amorphous HfO2 with 6.7 OH per nm², HfCl4 adsorbed on a full inhibitor layer of (dimethylamino)trimethylsilane (bound by SiMe3(NMe2) + H* → SiC3H9* + C2H7N; 2.5 per nm²), 1.19 nm² cell
functional: optB88-vdW//r²SCAN+rVV10
remark: not checked against measurements; one patch of a glass that a learned potential made
molecular ΔE_ads (negative for binding): -1.13 eV

amorphous Al2O3 with 7.2 OH per nm², MoO2Cl2 adsorbed on a full inhibitor layer of acetylacetone (enol) (bound by Hacac + OH* → C5H7O2* + H2O; 3.6 per nm²), 1.11 nm² cell
functional: optB88-vdW//r²SCAN+rVV10
remark: not checked against measurements; one patch of a glass that a learned potential made; the slab has a lower form
molecular ΔE_ads (negative for binding): -0.53 eV

bare TiN(100) slab, MoF6 adsorbed on a full inhibitor layer of butylphosphonic acid (bound by BuPO3H2 → PC4H10O3* + ½ H2; 5.6 per nm²), less one molecule per cell,, 1.78 nm² cell
functional: rev-vdW-DF2//r²SCAN+rVV10
remark: not checked against measurements; it binds more strongly between the inhibitors; the adsorbed precursor is ionized, so this holds only at about one per cell
molecular ΔE_ads (negative for binding): -1.21 eV

clean Cu(111), bis(cyclopentadienyl)ruthenium adsorbed on a full inhibitor layer of butanethiol (bound by BuSH → C4H9S* + ½ H2; 6.1 per nm²), less one molecule per cell,, 1.48 nm² cell
functional: rev-vdW-DF2//r²SCAN+rVV10
remark: not checked against measurements
molecular ΔE_ads (negative for binding): -0.12 eV

OH-terminated amorphous SiO2 (4.1 OH nm⁻²), Mo(C6H6)2 adsorbed on a full inhibitor layer of (dimethylamino)trimethylsilane (bound by SiMe3(NMe2) + H* → SiC3H9* + C2H7N; 2.8 per nm²), 1.45 nm² cell
functional: r²SCAN+rVV10
remark: not checked against measurements; a structure isn't fully relaxed; one patch of a glass that a learned potential made; the slab has a lower form
molecular ΔE_ads (negative for binding): -0.60 eV

a-Si3N4 surface bearing 4.3 NH2 groups and 4.3 NH groups per nm², pyridine adsorbed, 1.16 nm² cell
functional: optB88-vdW//r²SCAN+rVV10
remark: not checked against measurements; one patch of a glass that a learned potential made; the slab has a lower form
molecular ΔE_ads (negative for binding): -0.75 eV

clean W(110), tricarbonyl(cycloheptatriene)molybdenum adsorbed on a full inhibitor layer of (dimethylamino)trimethylsilane (bound by SiMe3(NMe2) → SiC5H14N* + ½ H2; 2.0 per nm²), 1.48 nm² cell
functional: rev-vdW-DF2//r²SCAN+rVV10
remark: not checked against measurements
molecular ΔE_ads (negative for binding): -0.54 eV

Si(100) (2×1) reconstructed surface with every dimer atom capped by one H, MoO2Cl2 adsorbed, 1.18 nm² cell
functional: optB88-vdW//r²SCAN+rVV10
remark: not checked against measurements; a lower, reacted state exists
molecular ΔE_ads (negative for binding): -0.53 eV

hydroxylated monoclinic ZrO2 (-111) surface with a bridging OH density of 4.5 nm⁻², MoCl5 adsorbed, 1.33 nm² cell
functional: ωB97M-V//r²SCAN+rVV10
remark: not checked against measurements; includes a rearrangement of the surface
molecular ΔE_ads (negative for binding): -3.63 eV

bare Mo(110), MoCl5 adsorbed on a full inhibitor layer of butylamine (bound by BuNH2 → C4H10N* + ½ H2; 5.9 per nm²), 1.54 nm² cell
functional: r²SCAN+rVV10
remark: not checked against measurements; it binds more strongly between the inhibitors; the adsorbed precursor is ionized, so this holds only at about one per cell
molecular ΔE_ads (negative for binding): -1.67 eV

Ru(0001) slab carrying a complete H adlayer in the fcc hollows, butanethiol adsorbed, 1.01 nm² cell
functional: RPBE//r²SCAN+rVV10
remark: not checked against measurements
molecular ΔE_ads (negative for binding): 0.41 eV

Cu2O(100) with 5.6×10¹⁴ cm⁻² bridging OH (copper native oxide model), HfCl4 adsorbed on a full inhibitor layer of (dimethylamino)trimethylsilane (bound by SiMe3(NMe2) + H* → SiC3H9* + C2H7N; 2.8 per nm²), 1.43 nm² cell
functional: rev-vdW-DF2//r²SCAN+rVV10
remark: not checked against measurements
molecular ΔE_ads (negative for binding): -0.32 eV

clean Co(0001), MoCl5 adsorbed on a full inhibitor layer of bis(dimethylamino)dimethylsilane (bound by SiMe2(NMe2)2 → SiC6H17N2* + ½ H2; 0.7 per nm²), 1.47 nm² cell
functional: optB88-vdW//r²SCAN+rVV10
remark: not checked against measurements; its electronic state is in doubt; the inhibitors move aside, over an unknown barrier
molecular ΔE_ads (negative for binding): -4.13 eV

amorphous MoO3 with 4.1 × 10¹⁴ OH/cm² (model of Mo native oxide), MoOF4 adsorbed, 1.46 nm² cell
functional: rev-vdW-DF2//r²SCAN+rVV10
remark: not checked against measurements; one patch of a glass that a learned potential made
molecular ΔE_ads (negative for binding): -0.84 eV